Computed values

## HgCdSeTe [P-4m2], Pmm2 order with 33% unlike pairs
DFT-LDA results
remark: doubtful: it includes the strain energy of another functional's geometry
ΔE vs. P-4m2 order: -0.047 meV per atom

## CuInSe2 [Ima2], ordered, space group Ima2
N12-SX results
remark: doubtful: it includes the strain energy of another functional's geometry
ΔE vs. P-4m2 order: 32.88 meV per atom

## Cd4S2SeTe [Pmm2]
Stillinger-Weber (force field) results
ΔE vs. P-4m2 order: 0.843 meV per atom

## Cs3RbSe2 [Ibam]
DFT-LDA results
remark: doubtful: it includes the strain energy of another functional's geometry
ΔE vs. P-4m2 order: -0.300 meV per atom

## Ti2CrCoPt2Al2 [F222]
r2SCAN meta-GGA results
remark: doubtful: it includes the strain energy of another functional's geometry
ΔE vs. P-4m2 order: 75.77 meV per atom

## Ga4NPAs2 [C2]
GGA-PBEsol results
ΔE vs. P-4m2 order: -3.717 meV per atom